According to DFT (r2SCAN), Sc2CoGaC (space group P4/mmm, No. 123) has a single-crystal elastic constant C11 of 257 GPa, a single-crystal elastic constant C12 of 25.7 GPa, a single-crystal elastic constant C13 of 62.0 GPa, a single-crystal elastic constant C33 of 273 GPa, a single-crystal elastic constant C44 of 68.5 GPa and a single-crystal elastic constant C66 of 52.4 GPa.
According to DFT (r2SCAN), Au8In3Ga2 (space group C2/m, No. 12) has a CIE 1976 lightness of 90, an a* coordinate in CIELAB color space of -1, a CIELAB b* of 3 and a C* value in CIELAB color space of 3.
At the DFT (r2SCAN) level, Cu5(SeO3)4Cl2 (space group P21/c, No. 14) shows a single-crystal elastic constant C46 of -0.7 GPa.
At the DFT (r2SCAN) level, Ag3RhF6 (space group P21/c, No. 14) shows an effective hole mass along a direction tilted 6° from the normal to the a–b plane of 4.4 m₀, a mh* (∥ b) of 8.6 m₀ and an effective mass of holes at 6° to the a-axis of 8.9 m₀.
At the DFT (r2SCAN) level, BaNd2Sc2O7 (space group P42/mnm, No. 136) shows a density of states effective mass for electrons of 1.3 m₀, a Nc at 300 K of 3.5e+19 per cm³, an energy offset of the second conduction band from the first of 0.00 eV, a hole effective mass mp* of 5.5 m₀, a hole DOS effective mass of 8.9 m₀ and a valence-band effective DOS at 300 K of 6.7e+20 per cm³.
According to DFT (r2SCAN), Mn3Zn22 (space group C2/m, No. 12) has a minimum Mn–Zn interatomic distance of 2.53 angstrom and a first-neighbor distance r(Zn–Zn) of 2.53 angstrom.
At the DFT (r2SCAN) level, CoIr3 (space group Pmmm, No. 47) shows a logarithmic derivative of the magnetic moment with respect to volume of 1.51 and a bulk modulus B of 318 GPa.
According to DFT (r2SCAN), Ir-193 Mossbauer data on W2RuIr (space group Pmma, No. 51) has a δ(Ir) relative to metallic Ir of 0.98 mm/s.